Computed values

With PBEsol, we obtain for the (110) facet of ordered CsBr₀.₅I₀.₅ (space group #123) (film thickness 12.4 Å) an E_vac − E_VBM of 5.13 eV. With PBE+D3, we obtain for a sheet of BiSbSeTe2 (space group R3m) (2 layers) (remark: doubtful) an E_vac − E_VBM of 4.97 eV. Calculations on the (112̄0) facet of ordered Cd₀.₅Zn₀.₅S₀.₅Se₀.₅ (space group #160) (film thickness 8.0 Å) with HSE06@PBE yield an E_vac − E_VBM of 6.47 eV. Calculations on the (112̄0) facet of Mg₂PCl (space group #187) (film thickness 6.7 Å) with HSE06@PBE yield an E_vac − E_VBM of 5.38 eV. With HSE06, we obtain for the (110) facet of sphalerite-type cadmium selenide (film thickness 10.9 Å) an E_vac − E_VBM of 6.26 eV. Measurements on CdSe (phase not stated) find an ionisation energy of 6.62 eV (single crystal, (110) face, 1x1 surface). Calculations on an atomically thin sheet of ZrSSe (space group #164) (2 layers thick) with rev-vdW-DF2 yield an E_vac − E_VBM of 6.02 eV. Calculations on a (101̄0) slab of zinc telluride (ZnTe) (~11 Å thick) with HSE06@PBE yield an E_vac − E_VBM of 5.71 eV. With r2SCAN, we obtain for the (10-10) surface of 2H-SiC (space group P63mc) (16.0 Å film, hydrogen-capped) an E_vac − E_VBM of 5.10 eV. Calculations on the (112̄0) facet of ordered Mg₀.₅Zn₀.₅Se (space group #160) (film thickness 4.1 Å) with PBE yield an E_vac − E_VBM of 6.11 eV. Calculations on the (111) facet of cubic diamond (carbon) (8.2 Å slab, dangling bonds saturated with H) with PBEsol yield an E_vac − E_VBM of 3.66 eV. With HSE06@PBE, we obtain for a sheet of WSSe (space group R3m) (2 layers) (remark: doubtful) an E_vac − E_VBM of 4.43 eV. With LAK, we obtain for the (111) facet of antifluorite potassium sulfide (film thickness 8.6 Å) an E_vac − E_VBM of 3.41 eV. With LDA, we obtain for a sheet of ZrPtS2Se2 (space group Pm) (1 layer) (remark: doubtful) an E_vac − E_VBM of 5.43 eV. With PBEsol+D3(BJ), we obtain for the (101̄0) facet of Ga₃In₂AlAs₆ (space group #157) (film thickness 6.1 Å) an E_vac − E_VBM of 5.20 eV. With SCAN, we obtain for the (001) facet of magnesium tantalate (MgTa₂O₆) (space group #136) (film thickness 18.4 Å) an E_vac − E_VBM of 7.80 eV. Calculations on the (112̄0) facet of AlGaNP (space group #156) (film thickness 5.2 Å) with LDA yield an E_vac − E_VBM of 5.49 eV. With PW91, we obtain for the (010) facet of ordered In₀.₅Ga₀.₅P₀.₂₅As₀.₇₅ (space group #8) (film thickness 4.1 Å) an E_vac − E_VBM of 5.24 eV. Calculations on the (100) facet of ferroelectric orthorhombic hafnium oxide (film thickness 5.2 Å) with HSE06@PBE yield an E_vac − E_VBM of 8.65 eV. Calculations on an atomically thin sheet of ordered GaTe₀.₅S₀.₅ with PBE (remark: doubtful) yield an E_vac − E_VBM of 5.56 eV. With PBEsol, we obtain for the (100) facet of ordered Ba₀.₅Ca₀.₅ZrO₃ (space group #44) (film thickness 11.7 Å) an E_vac − E_VBM of 5.52 eV. With HSE06@PBE, we obtain for a neutral Se-site vacancy in a sheet of GaTlSSe (cell size N_atoms = 36) (remark: doubtful) an E_vac − E_VBM of 6.19 eV. Calculations on a neutral Sn vacancy (next to 2 S and 4 Se) in a sheet of SnSSe (27-atom cell) with RPBE (remark: doubtful) yield an E_vac − E_VBM of 5.76 eV. Calculations on the (11-20) surface of SiGe (space group P-3m1) (5.9 Å film, hydrogen-capped) with LDA yield an E_vac − E_VBM of 5.21 eV. With PBEsol, we obtain for the (112̄0) facet of ilmenite sodium bismuthate (space group #148) (film thickness 5.6 Å) an E_vac − E_VBM of 6.62 eV.